First-principles data

- CdAlSbSe(11-20) (#160), 10.8 Å film: HSE12s ionization potential (IP) 5.61 eV
- In2AsSb (Pm), Si substituting for Sb (site 3 of 3), 1 in 6: HSE06 hybrid DFT computed energy of the lowest unoccupied state relative to the highest occupied state 0.000 eV